First-principles data

| compound | symmetry | case | theory | remark | result |
|---|---|---|---|---|---|
| ZnO in the flat-layer P6_3/mmc-type hexagonal structure (planarity imposed), 25% of cation sites occupied by Be | - | in-plane cell vectors of the wurtzite phase's (0001) plane scaled by +2% biaxial strain, one special quasi-random Zn36Be12O48 cell | HSE06 on r2SCAN+rVV10 geometries | this method missed its lab check | computed band gap (counting any defect levels) 3.52 eV |
| rhombohedral perovskite LAO | - | Vac_Al center, μ_tot(q = -2) = 1 μB, μ_tot(q = -3) = 0 μB | HSE | one charge is never the lowest (negative U); such values missed their lab check | E(q = -2, Req of q = -3) − E(q = -2, Req of q = -2) 0.80 eV; Huang–Rhys factor for lattice relaxation after the charge-state change -3 → -2, evaluated in charge state -2 24; effective phonon energy at charge -2, -2/-3 configuration coordinate 24 meV; E(q = -3, Req of q = -2) − E(q = -3, Req of q = -3) 1.47 eV; Huang–Rhys factor for lattice relaxation after the charge-state change -2 → -3, evaluated in charge state -3 44; effective phonon energy at charge -3, -2/-3 configuration coordinate 29 meV |
| gas-phase reaction Hf(CH3O)(MeCp)2(CH3) + cyclo[OSiH2OSiH2] → Hf(OSiH2OSiH2(cyclo[C(CH3)CHCHCHCH]))(CH3O)(MeCp)(CH3) | - | second reactant: a molecular model of a siloxane ring of two Si; surface modeled: silica | transition-state theory with Eckart tunneling on PW6B95-D3(BJ)//ωB97X-D3(BJ) | not checked against measurements | log10 of the bimolecular rate constant in cm³/(molecule·s) at 100 °C (high-pressure limit) -25.1; log10 of the bimolecular rate constant in cm³/(molecule·s) at 200 °C (high-pressure limit) -23.0; log10 of the bimolecular rate constant in cm³/(molecule·s) at 300 °C (high-pressure limit) -21.6; log10 of the bimolecular rate constant in cm³/(molecule·s) at 400 °C (high-pressure limit) -20.7 |
| the aqueous oxidation of the Si-Si bond of SiH(SiH3)F-SiH3 (a cluster model of silicon) by ClO⁻ | - | 3 further explicit waters, etchant at 1 mol/L, multistep oxidation | ωB97M-V/C-PCM//B3LYP-D4 | this method missed its lab check; only the oxidant's O transfer was searched, and its Cl transfer may be much faster | maximum Gibbs energy rise from the reactants or any minimum to a later transition state at 25 °C 37.7 kJ mol⁻¹; per-bond log10 TST rate (rate in s⁻¹) for 1 M etchant at T = 25 °C 6.2 |
| HfZrO4 | Pc | Mg on Hf's site next to Si on Hf's site, polar orthorhombic phase, Hf and Zr in alternate (001) planes, charge -1, spin 1/2, about C1 symmetry, nucleus: Zr with 7 O at 2.10 to 2.22 Å, 2.15 Å from the atom with the most spin | HSE | this charge is never the stable one; the isotropic part is numerically unsure by about 3 MHz; the isotropic part lacks core polarization | ⁹¹Zr Fermi contact term A_iso 9.03 MHz |
| wurtzite ZnO | P63mc | Sn on Zn's site, net spin 0 μB at charge +2 and 1 μB at charge +1 | HSE | from an extrapolated curve; such barriers missed their lab check, and real ones can be far lower | classical barrier for electron capture at charge state +2 (configuration-coordinate diagram) 0.01 eV; electron capture barrier from Marcus theory (initial charge state +2) 0.03 eV; height of the crossing point above the initial-state minimum in the configuration coordinate diagram, hole capture at q = +1 0.84 eV; Marcus hole-capture barrier, q = +1 2.06 eV |
| monoclinic hafnia | #14 | S_O-H_i pair, lowest-energy configuration for each charge state | HSE | not checked against measurements | ΔE_form at ε_vol = -1.5% (hydrostatic), q = -1, EF at VBM 133 meV; ΔE_form at ε_vol = +1.5% (hydrostatic), q = -1, EF at VBM -116 meV; formation enthalpy change of the defect in charge state -1 with -2% equibiaxial strain in the (001) plane, Fermi energy at the valence-band edge 667 meV; formation enthalpy change of the defect in charge state -1 with +2% equibiaxial strain in the (001) plane, Fermi energy at the valence-band edge -598 meV; strain-induced shift in formation energy for charge state q = -1 with EF at the valence band maximum, uniaxial stress along [100], ε = -1% 89 meV; strain-induced shift in formation energy for charge state q = -1 with EF at the valence band maximum, uniaxial stress along [100], ε = +1% -95 meV |
| PtSSe/PtSe2 heterobilayer (PtSSe on top, ordered Se-Pt-S from the bottom) at the midpoint between the AbC AcB and AbC BaC stackings | - | registry given bottom first, anions in caps, strained to a shared lattice constant a | rev-vdW-DF2 | not checked against measurements | electrostatic potential step Δφ across the slab (vacuum above minus below) -691.2 mV |
| MgO | Fm-3m | Pb on Mg's site, charge +2, no free-carrier scattering, 1e20 defects/cm³ | HSE06 (partly with r2SCAN force constants) + T-matrix and Boltzmann transport | the same calculation in r2SCAN missed its lab check on dopants that give free carriers; the defect's scattering is probably a little low | mean phonon-defect scattering rate τ⁻¹ at 2 THz from the force-constant perturbation VK alone 0.14 ns⁻¹; mean phonon-defect scattering rate τ⁻¹ at 3 THz from the force-constant perturbation VK alone 0.90 ns⁻¹; mean phonon-defect scattering rate τ⁻¹ at 4 THz from the force-constant perturbation VK alone 2.8 ns⁻¹; mean phonon-defect scattering rate τ⁻¹ at 6 THz from the force-constant perturbation VK alone 13 ns⁻¹; mean phonon-defect scattering rate τ⁻¹ at 8 THz from the force-constant perturbation VK alone 80 ns⁻¹; mean phonon-defect scattering rate τ⁻¹ at 12 THz from the force-constant perturbation VK alone 200 ns⁻¹ |
| the reaction TaCl* → Ta* + Cl* on Al-terminated Al3Ta(110) precovered with 2.9 I per nm² | - | 1.4 nm² cell | optB88-vdW//rev-vdW-DF2 | the same calculation in rev-vdW-DF2 missed its lab check on clean surfaces' barriers | transition-state destabilisation relative to the clean surface, both energies referenced to the gas (positive = less stable) -0.97 eV |
| interstitial O near the interface of amorphous Al2O3 on amorphous In3GaZn2O8 | - | 1.3 Å into the amorphous Al2O3 from interface 1, bonded to 2 O at charge +2, bonded to 3 Al at charge -2 | HSE | one site in one model | total spin moment in charge state +1 1 μ_B; shortest bond length of the O atom, to O, charge state +1 1.293 Å; atomic charge of O in the intrinsic atomic orbital basis, charge state +1 -0.17 e; maximum on-site spin moment from Hirshfeld partitioning, on O, charge state +1 0.51 μ_B |
| migration of Ta along a Σ3 [1-10](111) symmetric tilt grain boundary in fcc-Cu | - | - | r²SCAN | this method missed its lab check | diffusion barrier of the Ta_CuV_Cu pair along [1-10] 0.75 eV; diffusion barrier of the Ta_CuV_Cu pair along [11-2] 0.75 eV |
| amorphous InGaZnO4 (cooled at 3 K/ps) | - | Ga atom (bonded to 5 O; 2.58 Å from the defect) at an O vacancy (charge 0; the missing O was bonded to 1 In, 1 Ga and 1 Zn; nearest metals Zn at 1.5 Å, In at 1.6 Å, Ga at 2.6 Å, Ga at 3.3 Å and In at 3.7 Å) | r²SCAN | not checked against measurements; a learned potential made the glass; with the core hole its sign may differ | initial-state Ga 1s binding energy relative to the average for gallium in the defect-free film 0.04 eV; Ga 1s BE shift (initial state only, same atom, defective minus pristine) 0.15 eV |
| P21/c monoclinic phase of HfO2 with Y dopants on 6.25% of cation sites and V co-dopants on 6.25% | - | fully relaxed Hf28Y2V2O64 supercell, one special quasi-random structure | GGA-PBEsol | not checked against measurements | shortest cell edge in the pseudocubic setting 5.091 Å; intermediate pseudocubic lattice constant 5.162 Å; longest pseudocubic lattice parameter 5.306 Å |
| H-covered Ge(001)-2×1 | - | neutral Bi atom on Ge's site, 1.28 nm² cell | HSE06-D3(BJ)//r2SCAN+rVV10 | r2SCAN+rVV10 missed its lab check; a structure isn't fully relaxed | segregation energy to the 2nd atomic layer from the 9th (negative = energetically favored) -0.26 eV |
| Sn_Mo in MoSi2(110) (tetragonal, Mo/Si termination, site depth 4.6 Å) | - | - | RPBE on rescaled rev-vdW-DF2 geometries | the same calculation in rev-vdW-DF2 missed its lab check on pure metals | impurity formation energy E_form for Sn in place of Mo, relative to the elemental solids α-Sn and Mo 5.62 eV |
| O-vacancy–2H complex near the interface of an Al2O3 overlayer on In0.5Ga0.5As(110) | - | on the amorphous Al2O3 side, 0.3 Å from interface 1 between Al2O3 and the top (110) face of In0.5Ga0.5As | HSE | one site in one model; this method missed its lab check | Fermi contact coupling of 75As at the atom carrying the most spin, charge state +1 13.4 MHz |
| IrCl(CO)3* → Ir(CO)3* + Cl* on Ir(111) precovered with 15.5 Zn/nm² | - | supercell area of 1.03 nm² | harmonic transition-state theory on RPBE//rev-vdW-DF2 | it may split as it lands; DFT didn't follow the whole path; may be too fast, as any rise to the separated fragments isn't counted | log10(k1/s⁻¹), forward step, T = 200 °C 11.0; log10(k1/s⁻¹), forward step, T = 300 °C 11.3; log10(k1/s⁻¹), forward step, T = 400 °C 11.5 |
| the reaction cyclo[CH(CH3)CH2CH2CH2CH2]* → cyclo[C(CH3)CH2CH2CH2CH2]* + H* on Hf/N-terminated HfN(100) | - | - | r2SCAN+rVV10//rev-vdW-DF2 | the same calculation in rev-vdW-DF2 missed its lab check | intrinsic activation energy of the surface step, from the adsorbed reactant 1.44 eV; transition-state energy relative to the gas-phase reactant 0.74 eV |
| the reaction SiI* → I* + Si* on Si-terminated Mo5Si3(110) | - | - | RPBE//rev-vdW-DF2 | an earlier saddle may be higher | intrinsic activation energy of the surface step, from the adsorbed reactant 0.34 eV |
| alpha-aluminum oxide | #167 | P_i center, under the most favourable growth conditions for the dopant, Δμ_P = 0 eV relative to the elemental phase | r2SCAN with HSE06 band edges | a lower state may be missing; not checked against measurements | formation energy E_f of the defect with charge +2 for a Fermi level at the top of the valence band 0.95 eV; formation energy E_f of the defect with charge +1 for a Fermi level at the top of the valence band 4.86 eV; formation energy E_f of the defect with charge -1 for a Fermi level at the top of the valence band 16.10 eV; formation energy E_f of the defect with charge -2 for a Fermi level at the top of the valence band 23.26 eV |
| the first intermediate in the aqueous cleavage of the In-N bond of InCl2(H2O)-NHIn(OH)2(H2O) (a cluster model of InN) by H3PO4 | - | 3 further explicit waters, etchant at 1 mol/L, a path on which the metal first binds the new group; at this point: with the bond whole and a new group other than water on the metal | ωB97M-V/SMD//B3LYP-D4 | - | Wiberg bond order (WBO) of the indium–nitrogen bond to the leaving group 0.43; IAO-derived charge of the indium center 1.29 e; intrinsic atomic orbital (IAO) charge of the departing nitrogen -1.00 e |
| H interstitial in amorphous In-Ga-O (In:Ga = 2:1) | - | N = 180 atoms, sample 5, EF − E_CBM = 0, with respect to ½H2 | HISS | a learned potential made the glass; not checked against measurements | formation energy of the energetically most favourable site, charge +1 -1.08 eV; most-stable-site formation energy (charge -1, OH plus two adjacent trapped electrons) 0.14 eV |
| amorphous 3:1:1 indium-gallium-zinc oxide | - | O atom (bonded to 1 In, 1 Ga and 1 Zn at 1.83 to 2.16 Å), defect-free quenched configuration #6 | r²SCAN | such values missed their lab check; a learned potential made the glass | ¹⁷O QCC (C_Q) 2.95 MHz; asymmetry parameter η of the electric field gradient tensor 0.24 |
| Si2Cl6/fluorinated rutile-SnO2(110) (F_t 4.7 nm⁻², F_br 4.7 nm⁻²) | - | adsorbed as the whole molecule, 0.78 per square nanometre | RPBE-D3//r2SCAN+rVV10 | not checked against measurements; depends on the slab's thickness; at best metastable, as a reacted form is lower in r2SCAN+rVV10 | Ead (negative values indicate attraction to the surface) -0.42 eV |
| scandium-doped Hf0.5Zr0.5O2 in the polar Pca2_1 phase, Sc on 12.5% of cation sites with compensating V_O on 3.12% of O sites | - | (001)-oriented film at +2% epitaxial strain, biaxial, one Hf14Zr14Sc4O62 special quasirandom structure, uniform switching through the t-phase | LDA | not checked against measurements; the tetragonal structure is distorted | energy barrier for polarization reversal 23.7 meV per formula unit; ΔE(reversed − initial), same dopant site occupancy 5.8 meV per formula unit; Psp (half the switching charge along c) 40.3 μC cm⁻² |
| H interstitial near the Si3N4–Si(111) interface | - | 4.1 Å into the Si from interface 2, bonded to 2 Si when charged +1 and to 1 Si when charged -1, Fermi level set to the Si valence-band maximum, relative to H2 molecules | HSE | one site in one model; its depth differs with its charge; not checked against measurements | formation energy, charge state -1 2.45 eV |
| gaseous SeO3 | - | name: selenium trioxide | binary-encounter-Bethe (BEB) theory on G0W0 levels//ωB97X-D3(BJ) | not checked against measurements | 200 eV total electron ionisation (EI) cross-section 6.31 Å²; 500 eV total electron ionisation (EI) cross-section 3.95 Å²; 1000 eV total electron ionisation (EI) cross-section 2.45 Å² |
| hydroxylated bixbyite In2O3(111) (3.4 bridging OH nm⁻²) | - | reaction O-H* + O-InMe(dmp)* → (O)2In(dmp)* + CH4 (later ligand exchange; following O-H* + InMe2(dmp) → O-InMe(dmp)* + CH4; the grafted In is bonded to one O and one OH of the surface; dmp = 3-dimethylaminopropyl), 1.78 nm² supercell | ωB97M-V//r2SCAN+rVV10 | r2SCAN+rVV10 missed its lab check on barriers; a lower path may exist; may be largely strain | ΔE‡ 1.94 eV; ΔE‡_rev (referenced to an intermediate) 0.84 eV |
| amorphous 5:1:3 indium-gallium-zinc oxide | - | O atom (bonded to 3 In; 3.25 Å from the defect) at interstitial H (charge +1; as a hydroxyl; nearest metals In at 2.5 Å, Ga at 2.5 Å, Zn at 2.9 Å, In at 2.9 Å and In at 3.1 Å) | r²SCAN | not checked against measurements; a learned potential made the glass; includes a lasting rearrangement of the glass; without the cell's charged background, about 0.2 eV higher per unit of positive charge; with the core hole its sign may differ | initial-state O 1s binding energy relative to the average for oxygen in the defect-free film -0.43 eV; O 1s BE shift (initial state only, same atom, defective minus pristine) -0.03 eV |
| transition state of the gas-phase abstraction Si(CH3)3(N(CH3)2) + CF3 → Si(CH3)3(N(CH2)(CH3)) + CHF3 | - | doublet pathway | ωB97X-D3(BJ) | - | imaginary frequency ν‡ (absolute value) 938 cm^-1; total Hirshfeld charge of the reactant 1 fragment 0.09 e; net spin population (α − β) on the first reactant moiety 0.40 |
| gaseous Ga(CH2Ph)Cl2 | - | name: (benzyl)dichlorogallium | binary-encounter-Bethe (BEB) theory on G0W0 levels//ωB97X-D3(BJ) | not checked against measurements | electron impact energy at maximum σ_ion 72 eV |